DFT results

crystal, space group, method, volume [Å³/atom]
CsF2K3O6P2, Pmn21, DFT-r2SCAN, 17.7
Ag4OF, P2/m, BLYP, 16.1